DFT results

When beta-brass (CuZn) [Pm-3m] is calculated with optB86b-vdW (remark: doubtful), the avg. Fermi velocity v_F is 13.59 10⁵ m/s.

We ran LDA on CoNiGeSi [P4mm] and found that its avg. Fermi velocity v_F is 3.452 10⁵ m/s.

When the Ag-In-Sn compound Ag2InSn [P-6m2] (ε_[0001] = +1.5%, uniaxial) is calculated with PBEsol (remark: doubtful), the avg. Fermi velocity v_F is 9.262 10⁵ m/s.

When HfN [P63/mmc] is calculated with LDA (remark: doubtful), the avg. Fermi velocity v_F is 5.065 10⁵ m/s.

When NiAg [Pm-3m] is calculated with PBEsol, the avg. Fermi velocity v_F is 2.320 10⁵ m/s, the largest local spin magnetic moment μ_spin is 0.181 μB and the total energy with respect to the Cmmm structure is -23.99 meV/atom.

We ran PBE on ordered Hf0.5Zr0.5Si [Cmmm] (lattice fixed to that of HfTiSi2) (remark: doubtful) and found that its avg. Fermi velocity v_F is 5.049 10⁵ m/s.

When L11 NiCu is calculated with LAK, the avg. Fermi velocity v_F is 3.594 10⁵ m/s.

When B11 TiAg [P4/nmm] is calculated with PBEsol (remark: doubtful), the avg. Fermi velocity v_F is 2.501 10⁵ m/s.